Simulation summary

Formula & Method & Root-mean-square displacement of Ru along one axis at 0 K [Å] & Root-mean-square displacement of Ti along one axis at 0 K [Å] & Root-mean-square displacement of Sn along one axis at 0 K [Å] \\
\hline
full-Heusler Ru$_2$TiSn & r²SCAN & 0.031 & 0.040 & 0.030 \\